At the r2SCAN+rVV10 level, rhombohedral CsRbPtGe [R3m] shows a volume per atom of 41.1 Å³/atom. According to r²SCAN, orthorhombic UGaSi [Imma] has a volume per atom of 20.1 Å³/atom. According to r2SCAN+rVV10, monoclinic BiScGeTe4 [Cm] has a theoretical energy gap of 0.60 eV. At the DFT code (PBEsol) level, Cu: the Cu(100) surface with 1 Cu, 1 O and 1 H added, structure 43f370 shows an energy relative to the starting structure of -0.30 eV. At the r2SCAN+rVV10 level, orthorhombic La4C2Br5 [Immm] shows a volume per atom of 27.2 Å³/atom. At the r2SCAN+rVV10 level, tetragonal VPt [P4/mmm] shows a mass density of 14.58 g/cm³, a ΔE vs. competing phases of 43 meV per atom, an E_coh of 6.16 eV per atom and a total DOS at the Fermi energy of 0.65 per eV per atom. At the r2SCAN+rVV10 level, ScInF6 [R-3] shows a conduction-band effective mass of 0.70 m0. At the r2SCAN+rVV10 level, orthorhombic LaPt [Pmma] shows a net spin moment of 0.00 Bohr magnetons per atom. According to r²SCAN, monoclinic CoCuGa [P2/m] has a site magnetic moment (max.) of 1.07 μ_B, a magnetic polarization J of 0.00 T and an absolute spin polarisation at the Fermi level of 0.0 %. According to r²SCAN, the (211) facet of α-Ta5Si3 [I4/mcm] has a WF of 4.34 eV. According to r²SCAN, Ca5Pd2Ge [Fmmm] has a net spin moment of 0.00 Bohr magnetons per atom. According to r2SCAN-D4, Cu-exchanged Ga-FER zeolite with 0 Ge has a binding energy of CO of 162 kJ/mol, a binding energy of N2 of 78.3 kJ/mol, a binding energy of CO2 of 47.1 kJ/mol and a maximum diameter of a sphere that can diffuse through of 3.9 Å. According to VASP (HSE06 single points, Freysoldt), the Sn–vacancy pair in polar HfO2 (four-coordinated vacancy site, Δμ(O) = −2 eV) has a trap depth of the first electron of 2.94 eV, an optical trap energy of the first electron of 4.56 eV and a U parameter of the defect centre of -0.443 eV. According to r²SCAN, orthorhombic Ba2PdAg [Amm2] has a volume per atom of 33.4 Å³/atom. At the DFT code (r2SCAN) level, ⅓ Cl + ⅓ F + ⅓ H on the Si face of 3C-SiC(111) at −2% strain shows an electron affinity (EA) of 5.43 eV. According to r²SCAN, KNi12B6 [R-3m] has a formation energy of -0.23 eV per atom.